{"formula": "TiO2 (001) surface", "sg": "C2/m", "experimental value": "TiO2 (rutile, P42/mnm): mean surface energy = 2.2 J/m² (calorimetry)", "xc": "r²SCAN", "surface energy per unit area [J/m^2]": 0.44}
{"formula": "BaNd2Ir2H12Te (10-13) surface", "sg": "P-3m1", "xc": "r²SCAN", "remark": "perhaps lowered by a distortion", "surface energy per unit area [J/m^2]": 0.61}
{"formula": "monoclinic TaS3 (20-3) surface", "xc": "r²SCAN+rVV10", "surface energy per unit area [J/m^2]": 0.31}
{"formula": "GaHf6N3 (100) surface", "sg": "P21/m", "xc": "r²SCAN", "surface energy per unit area [J/m^2]": 1.82}
{"formula": "BaCu5Si3", "sg": "Cmcm", "case": "(041) surface", "xc": "r²SCAN", "surface energy per unit area [J/m^2]": 1.12}
{"formula": "YInS2 (001) surface", "sg": "C2", "xc": "r²SCAN+rVV10", "surface energy per unit area [J/m^2]": 0.23}
{"formula": "SnGe5 (-331) surface", "sg": "P-1", "xc": "r²SCAN+rVV10", "surface energy per unit area [J/m^2]": 1.22}
{"formula": "Ti3H5O (0001) surface", "sg": "P-3m1", "xc": "r²SCAN", "surface energy per unit area [J/m^2]": 0.08}